DFT results

| Compound | Case | Method | Remark | Result |
|---|---|---|---|---|
| bare amorphous InGaZnO4 | C atom (in C2H3O2; bonded to 3 H and C) of reacted acetic acid (split into C2H3O2 (on In and Zn) and H (on O)), coverage 0.86 per nm² | r²SCAN on r²SCAN+rVV10 geometries | one small patch, and a learned potential made the glass; other products may be lower | ground-state QTAIM charge of C -0.04 e; C Bader charge (core-hole state, incl. hole charge) -1.08 e; core-hole-induced increase in the adsorbate's Bader electron count (overestimates CT) 0.15 |
| α-quartz SiO2 | hydrogen at an interstitial site paired with a magnesium-for-silicon substitution, spin magnetic moments of 1 and 0 μB in charge states 0 and -1, respectively | r2SCAN | this method missed its lab check | (0/-) defect level above the top of the valence band 1.29 eV; (0/-) defect level below the bottom of the conduction band 5.31 eV |